cubic diindium trioxide, B-on-O substitution (BO), at the chemical-potential limit giving the lowest formation energy, Δμ(B) = -2.19 eV, Δμ(O) = -3.07 eV (elemental references) by r2SCAN with HSE06 band edges + a hydrogenic model with r2SCAN's band mass (remark: not checked against measurements) -> energy of formation for net charge +2 with the electron chemical potential at the VBM -2.76 eV, energy of formation for net charge +1 with the electron chemical potential at the VBM -0.26 eV, energy of formation for net charge 0 with the electron chemical potential at the VBM 2.32 eV
amorphous ZrF4, reaction Zr* + 4 F* + 2 HCl(g) → Zr vacancy + ZrF2Cl2(g) + 2 HF(g) at a top Zr atom (originally bonded to 6 F), 1.39 nm² cell by HSE06-D3(BJ)//r2SCAN+rVV10 (remark: r2SCAN+rVV10 missed its lab check on which materials etch; one site of one small amorphous model) -> energy of the overall reaction per atom removed 3.02 eV